1. rhombohedral TiHf$_3$K$_4$S$_8$ [R-3m, No. 166]: DFT (PBEsol) average DOS within approximately ±0.4 eV of the Fermi level 0.444 states/eV per atom, enthalpy of mixing ΔH$_{mix}$ from the R-3m end members KHfS$_2$ and KTiS$_2$ -5.973 meV per atom
2. orthorhombic Si$_2$CSn [Ama2, No. 40]: r2SCAN-L E$_f$ 0.5 eV atom⁻¹